* VOCl3 + Si2Cl6 → VO(SiCl3)Cl2 + SiCl4 (silylation, gas phase): CCSD(T)//ωB97X-D3(BJ) (remark: not checked against measurements; a species has a lower, rearranged form) H(products) − H(reactants) at 298 K 9.6 kJ/mol
* SiH2I2 + HN(CH3)2 → SiH2IN(CH3)2 + HI (gas-phase protonolysis): PBE0-D3(BJ)//ωB97X-D3(BJ) H(products) − H(reactants) at 298 K 10.7 kJ/mol
* gas-phase reaction CH3C(CH3)NCHCH2 → CH3C(CH2)NCHCH2 + H: rev-vdW-DF2//PBE0-D3(BJ) (remark: not checked against measurements) 298 K enthalpy of reaction 346.2 kJ/mol
* gas-phase oxidative addition NbHCp2 + Si2H6 → NbH(SiH3)2Cp2: PW6B95-D3(BJ)//ωB97X-D3(BJ) (remark: the same calculation in ωB97M-V missed its lab check on transition metals' reaction enthalpies) H(products) − H(reactants) at 298 K -175.7 kJ/mol
* the gas-phase protolysis SiH2IN(CH3)2 + HI → SiHI2N(CH3)2 + H2: PW6B95-D3(BJ)//ωB97X-D3(BJ) H(products) − H(reactants) at 298 K -71.5 kJ/mol
* bimolecular gas-phase exchange MoH2Cl3 + AlH3 → MoH3Cl2 + AlH2Cl: ωB97M-V//ωB97X-D3(BJ) (remark: not checked against measurements) H(products) − H(reactants) at 298 K -66.1 kJ/mol, ΔG of reaction at 100 °C and 1 bar -67.3 kJ/mol, ΔG of reaction at 200 °C and 1 bar -68.0 kJ/mol, ΔG of reaction at 300 °C and 1 bar -68.7 kJ/mol, ΔG of reaction at 400 °C and 1 bar -69.4 kJ/mol
* the gas-phase oxidative addition RuCl2(CO)2 + CH3CH2I → Ru(C2H5)Cl2I(CO)2: ωB97M-V//ωB97X-D3(BJ) (remark: this method missed its lab check on transition metals' reaction enthalpies; a species has a lower, rearranged form) H(products) − H(reactants) at 298 K -11.1 kJ/mol, ΔG of reaction at 100 °C and 1 bar 60.2 kJ/mol, ΔG of reaction at 200 °C and 1 bar 79.1 kJ/mol, ΔG of reaction at 300 °C and 1 bar 97.6 kJ/mol, ΔG of reaction at 400 °C and 1 bar 115.9 kJ/mol
* the gas-phase abstraction Ga(C2H5)3 + Cl → Ga(C2H4)(C2H5)2 + HCl: ωB97M-V//ωB97X-D3(BJ) H(products) − H(reactants) at 298 K -59.1 kJ/mol, ΔG of reaction at 100 °C and 1 bar -66.9 kJ/mol, ΔG of reaction at 200 °C and 1 bar -69.7 kJ/mol, ΔG of reaction at 300 °C and 1 bar -72.8 kJ/mol, ΔG of reaction at 400 °C and 1 bar -75.9 kJ/mol
* gas-phase protolysis B(CH3)3 + CH3C(O)OH → B(CH3)2(OC(CH3)(O)) + CH4: PBE0-D3(BJ)//ωB97X-D3(BJ) H(products) − H(reactants) at 298 K -104.4 kJ/mol
* gas-phase reaction Cu(acac)2 + NH2 → Cu(CH3C(O)CHC(CH2)O)(acac) + NH3, acac: acetylacetonate: PW6B95-D3(BJ)//ωB97X-D3(BJ) (remark: the same calculation in ωB97M-V missed its lab check on transition metals' reaction enthalpies) H(products) − H(reactants) at 298 K -56.2 kJ/mol
* bimolecular gas-phase exchange AlH(CH3)2 + SiCl(CH3)3 → AlH(CH3)Cl + Si(CH3)4: CCSD(T)//ωB97X-D3(BJ) (remark: not checked against measurements) H(products) − H(reactants) at 298 K -58.5 kJ/mol
* homogeneous gas reaction Ta(CH3)3Cl2 + GeH2 → Ta(GeH2CH3)(CH3)2Cl2 (bond insertion): PW6B95-D3(BJ)//ωB97X-D3(BJ) (remark: the same calculation in ωB97M-V missed its lab check on transition metals' reaction enthalpies) H(products) − H(reactants) at 298 K -167.3 kJ/mol